Boltzmann equation in r2SCAN predicts that hexagonal SrGaBO₃F₂ (space group No. 190) has a proportion of the phonon thermal conductivity due to interband tunnelling at 300 K in r2SCAN of 29.3 %, a max-to-min anisotropy ratio of the phonon thermal conductivity at 300 K from r²SCAN BTE calculations of 1.54, a lattice contribution to the thermal conductivity along the least conducting axis at 300 K, calculated by solving the BTE with the r²SCAN functional of 1.06 W/mK, a mean relative phonon linewidth at 300 K (r2SCAN) of 6.4 % and an average lattice thermal conductivity at 300 K from the Boltzmann transport equation with r2SCAN of 1.25 W/mK.
Boltzmann equation in r2SCAN gives orthorhombic ZnCu₂SiTeS₃ (space group No. 31) a proportion of the phonon thermal conductivity due to interband tunnelling at 300 K in r2SCAN of 1.86 %, a max-to-min anisotropy ratio of the phonon thermal conductivity at 300 K from r²SCAN BTE calculations of 1.35, a lattice contribution to the thermal conductivity along the least conducting axis at 300 K, calculated by solving the BTE with the r²SCAN functional of 5.12 W/mK, a mean relative phonon linewidth at 300 K (r2SCAN) of 2.9 % and an average lattice thermal conductivity at 300 K from the Boltzmann transport equation with r2SCAN of 5.82 W/mK.
Boltzmann equation in r2SCAN predicts that Zn2Sc2O5 (space group R3m) has a proportion of the phonon thermal conductivity due to interband tunnelling at 300 K in r2SCAN of 3.40 %, a max-to-min anisotropy ratio of the phonon thermal conductivity at 300 K from r²SCAN BTE calculations of 1.46, a lattice contribution to the thermal conductivity along the least conducting axis at 300 K, calculated by solving the BTE with the r²SCAN functional of 8.14 W/mK, a mean relative phonon linewidth at 300 K (r2SCAN) of 2.6 % and an average lattice thermal conductivity at 300 K from the Boltzmann transport equation with r2SCAN of 10.66 W/mK.
Boltzmann equation in r2SCAN gives tetragonal MgCu₂SiTe₄ (space group No. 121) a proportion of the phonon thermal conductivity due to interband tunnelling at 300 K in r2SCAN of 1.11 %, a max-to-min anisotropy ratio of the phonon thermal conductivity at 300 K from r²SCAN BTE calculations of 1.27, a lattice contribution to the thermal conductivity along the least conducting axis at 300 K, calculated by solving the BTE with the r²SCAN functional of 5.23 W/mK, a mean relative phonon linewidth at 300 K (r2SCAN) of 1.2 % and an average lattice thermal conductivity at 300 K from the Boltzmann transport equation with r2SCAN of 6.15 W/mK.